Simulation summary

[PET-OMAD-S (machine-learned potential)] Hg3CdSTe3 [Pmm2, No. 25]: E_form = -0.21 eV atom⁻¹
[GGA-PBEsol] In2Ca2SrAs4 [P-1, No. 2], P-1 order: E_form = -0.78 eV atom⁻¹
[SevenNet-0 (machine-learned potential)] Al10In2AsP7Sb4 [Cm, No. 8]: E_form = -0.36 eV atom⁻¹
[mBEEF] Pt4CoFe5 [Cmmm, No. 65] (remark: doubtful: it includes the strain energy of another functional's geometry): E_form = -0.34 eV atom⁻¹
[PBEsol+D3(BJ)] Al3In2BN6 [R3, No. 146] (remark: doubtful: it includes the strain energy of another functional's geometry): E_form = -0.86 eV atom⁻¹
[PET-OMat-S (machine-learned potential)] Mn2CoSi3 [Cmmm] (remark: not the ground state): E_form = -0.30 eV atom⁻¹
[MACE-MPA-0 (machine-learned potential)] Pd2HfBaSb2 [P-3m1, No. 164]: E_form = -0.84 eV atom⁻¹
[HSE06 hybrid DFT] Co4FeTa [F-43m, No. 216] (remark: doubtful: it includes the strain energy of another functional's geometry): E_form = -0.04 eV atom⁻¹
[GGA-PBEsol] VTi2ScO6 [R3, No. 146] (remark: doubtful): E_form = -3.00 eV atom⁻¹
[SCAN+rVV10] HfNaK2OF5 [I4mm, No. 107] (remark: doubtful: it includes the strain energy of another functional's geometry): E_form = -3.44 eV atom⁻¹
[r2SCAN meta-GGA] NbCrMo2N4 [P-3m1, No. 164]: E_form = -0.66 eV atom⁻¹
[HSE06 hybrid DFT] Sn2SiGeO8 [Pmma]: E_form = -1.90 eV atom⁻¹
[r2SCAN meta-GGA] SnMg2Te4 [I-42m, No. 121]: E_form = -0.65 eV atom⁻¹
[BEEF-vdW] Cs2CuAuC4 [P4/mmm]: E_form = 0.07 eV atom⁻¹
[r2SCAN meta-GGA] Y2SrH8 [P4/mmm, No. 123]: E_form = -0.50 eV atom⁻¹
[SevenNet-l3i5+D3(BJ) (machine-learned potential)] Bi2Au2O2SSe [P4mm, No. 99]: E_form = -0.54 eV atom⁻¹
[PET-OMat-S (machine-learned potential)] Ni4PdTi [F-43m, No. 216]: E_form = -0.32 eV atom⁻¹
[mBEEF] Co4Y2Si3P [P4mm, No. 99] (remark: doubtful: it includes the strain energy of another functional's geometry): E_form = -0.85 eV atom⁻¹
[r2SCAN meta-GGA] Mo2TiVO8 [Cmmm] (remark: not the ground state): E_form = -2.52 eV atom⁻¹
[r2SCAN meta-GGA] In6GaAs7 [R3]: E_form = -0.40 eV atom⁻¹
[r²SCAN+D3(BJ)] C44H34N2S6 [P-1] (remark: doubtful: it includes the strain energy of another functional's geometry): E_form = -0.04 eV atom⁻¹
[DFT-LDA] ZnCu3Ca4 [Pmm2, No. 25] (remark: doubtful: it includes the strain energy of another functional's geometry): E_form = -0.13 eV atom⁻¹
[vdW-DF-cx] SnC9Si2 [P-4m2, No. 115] (remark: doubtful: it includes the strain energy of another functional's geometry): E_form = 0.72 eV atom⁻¹
[GGA-PBEsol] double perovskite NbCoSr2O6 [Fm-3m, No. 225]: E_form = -2.60 eV atom⁻¹
[GGA-PBEsol] GaAg7 [Fmmm, No. 69]: E_form = -0.02 eV atom⁻¹
[r²SCAN+rVV10] Ta2NiBr12 [P-1, No. 2]: E_form = -1.18 eV atom⁻¹
[PET-MAD-S 1.6 (machine-learned potential)] Sc2S2Se [Immm, No. 71]: E_form = -2.13 eV atom⁻¹
[HSE06 hybrid DFT] TiRu4W3 [I4/mmm, No. 139]: E_form = -0.12 eV atom⁻¹
[GGA-PBEsol] PtIrRu4W2 [P1, No. 1]: E_form = -0.26 eV atom⁻¹
[PET-MAD-S 1.6 (machine-learned potential)] Ti2Se [P63/mmc]: E_form = -0.86 eV atom⁻¹
[MS1] CuRu4Nb3 [I4/mmm, No. 139] (remark: doubtful: it includes the strain energy of another functional's geometry): E_form = -0.28 eV atom⁻¹
[DFT-LDA] BaSrRhH5 [Imm2] (remark: doubtful: it includes the strain energy of another functional's geometry): E_form = -0.69 eV atom⁻¹